DFT results

DFT (r2SCAN) gives hexagonal InSn₄ (#191) a bulk modulus of 51 GPa.
a learned potential, Reuss's bound at 300 K, on a structure that the potential relaxed and DFT didn't predicts that cubic MgNi₂Cd (#225) has a Reuss bulk modulus at room temperature from a machine-learning interatomic potential of 101.7 GPa.
DFT (r2SCAN) predicts that Y5SeS4 (I4/m) has a formation energy from the elements of -2.2 eV per atom.
DFT (r2SCAN) predicts that cubic Cu₂₄MgAl₇S₃₂ (#215) has a formation energy from the elements of -0.6 eV per atom.
the Boltzmann equation for a metal (r2SCAN, scaled by Ziman's formula, with PBEsol's spin-orbit correction) predicts that tetragonal hafnium silicon telluride (HfSiTe) (#129) (spin-orbit: if heavy) has a ρph(77 K) from Ziman's formula (r2SCAN, with any SOC correction) of 2.11 μΩ cm.
Boltzmann equation in PET-MAD, on a structure that the potential relaxed and DFT didn't gives tetragonal AgCuCdGeTe₄ (#82) (temperature: 300) a MLIP-BTE fraction of phonon thermal conductivity arising from intermode tunneling at room temperature of 3.61 %, a fractional four-phonon scattering rate Γ4/Γ_tot of heat-carrying phonons at room temperature from the Boltzmann transport equation (BTE) using an ML interatomic potential of 18.0 %, a mean free path above which phonons carry half of the heat at room temperature (Boltzmann transport, machine-learned potential) of 81.4 nm, a lattice contribution to the a-axis thermal conductivity at room temperature (MLFF + BTE) of 2.57 W/m·K, a phononic thermal conductivity κph parallel to the crystallographic b axis at room temperature from the BTE with a machine learning potential (MLP) of 2.57 W/m·K and a MLIP-based BTE lattice thermal conductivity along c at room temperature of 2.18 W/m·K.
DFT (r2SCAN) gives CdSb-type zinc monoantimonide a maximum directional lattice thermal conductivity at room temperature from the Boltzmann transport equation with r2SCAN of 2.74 W/m·K.
Boltzmann equation in r2SCAN, with Ge's mass set to 118.7 predicts that HfGeO4 (Cmmm) (temperature: 300, grain: 20, mass of: Ge, mass: 118.7) has an orientationally averaged lattice thermal conductivity κ_lat with boundary scattering in 20 nm grains and the mass of one element changed (r²SCAN-BTE, T = 300 K) of 7.28 W/m·K.
r2SCAN's bands fitted to HSE06's (with spin-orbit coupling) predicts that anti-bixbyite magnesium nitride has an Eg used (HSE06+SOC) of 2.75 eV.
r2SCAN+rVV10 gives tetragonal K₂In₂BiAs (#99) a rigidity modulus of 6 GPa and a Young's modulus of 18 GPa.
DFT (r2SCAN) predicts that CsYFe4As4 (P4/mmm) has a rigidity modulus of 27 GPa and a Young's modulus of 70 GPa.
Meep, on r2SCAN with the gap of HSE06 predicts that orthorhombic zinc tin nitride (#33) has an extinction ratio of the wire-grid polariser at a wavelength of 193 nm of 35.3 dB and a WGP transmission T (λ = 193 nm) of 27 %.
r2SCAN+U gives monoclinic copper titanate (CuTiO₃) (#8) a total magnetic moment per atom of 0.0 μB/atom.
DFT (r2SCAN) predicts that RhGa6 (C2/c) has a formation energy from the elements of -0.2 eV per atom.
hybrid DFT (HSE06) gives monoclinic KNa₈V₃O₃S₉ (#9) a calculated band gap of 2.9 eV.
Meep, on r2SCAN+rVV10 with the gap of HSE06 gives trigonal Mg₃Se₄ (#164) (gap: HSE06, wavelength: 310, period: 100, width: 30, height: 150) an extinction ratio of the wire-grid polariser at a wavelength of 310 nm of 11.8 dB and a WGP transmission T (λ = 310 nm) of 73 %.
DFT (r2SCAN) gives tetragonal MgPtH (101) (#123) a vacuum work function of 4.4 eV.
hybrid DFT (HSE06) gives rhombohedral Li₂HfTaIrPtGa₂ (#160) a calculated band gap of 2.0 eV.
DFT (r2SCAN) gives LiMgAgZnAs2 (P-4m2) a volume of 19 A^3/atom.
r2SCAN+U predicts that ilmenite-type MnSnO3 (R-3) has a highest zone-centre vibrational wavenumber excluding the longitudinal-optical (LO) shift of 616 cm-1, an IR intensity ratio I_max/ΣI of 31 %, an IIR of the most intense line of 1014 km/mol per formula unit, a ΣI_IR/V (all modes) of 54.68 km/mol per Å³ and a position of the strongest IR band of 442 cm-1.
r2SCAN+rVV10 predicts that rhombohedral SrThP₂ (#166) has a rigidity modulus of 47 GPa and a Young's modulus of 116 GPa.
r2SCANh predicts that tetragonal Hf₂(CN₂)F₆ (#132) has a formation energy from the elements of -2.9 eV per atom.
phonons at Γ and the response to a field (r2SCAN+rVV10) gives ZnIr2Se4 (Fd-3m) (temperature: 600, bands: hse06, carriers: electrons, doping: 19) a zero-frequency dielectric constant ε(0) given to AMSET of 13.4 and an effective polar-mode energy Epo of 18 meV.
DFT (r2SCAN) gives NaPd3Hg5 (P4/nmm) a calculated band gap of 0.0 eV.